| Formula | Symmetry | Case | measured | Theory | Remark | EA [eV] |
|---|---|---|---|---|---|---|
| ordered Hf0.5Ti0.5S2 | - | 2D sheet | - | DFT (PBE) | - | 5.6 |
| ordered HfS1.5Se0.5 | Cm | 2D sheet, N = 2 layers | - | rVV10 | - | 5.2 |
| YF3 | P-3m1 | (10-10) surface, 17.0 Å film | - | AM05 | doubtful | 3.3 |
| GeSiO4 | Cmmm | (100) surface, 6.1 Å film | - | DFT (PBE) | - | 5.1 |
| (0 0 1)-oriented cubic ScN surface | - | d_slab = 11.3 Å | - | DFT (PBE) | - | 3.5 |
| (0001)-oriented corundum-type In2O3 surface | R-3c | d_slab = 14.6 Å | In2O3 (Ia-3): electron affinity = 4.45 eV | HSE06@PBE | - | 4.9 |
| Al4P2AsSb | R3m | (11-20) surface, 6.0 Å film | - | r2SCAN+rVV10 | - | 5.0 |
| ordered Cd0.5Zn0.5O | - | (11-20)-oriented film, thickness: approx. 8 Å, indexing: ordered cell, substitution: Mg for outermost Cd | - | DFT (PBE) | - | 4.4 |
| (1 1 0)-oriented Sr2HfSiO6 surface | Fm-3m | d_slab = 5.5 Å | - | r2SCAN+D3(BJ) | - | 2.8 |
| (11-20)-oriented PtCoOSe surface | R3m | d_slab = 6.3 Å | - | DFT (PBE) | - | 5.0 |
| (0 1 0)-oriented BaSeS surface | Cc | d_slab = 7.2 Å | - | PBE+D3 | - | 2.6 |
| (0001)-oriented ilmenite-type MgSnO3 surface | R-3 | d_slab = 19.0 Å | - | DFT (PBE) | - | 3.4 |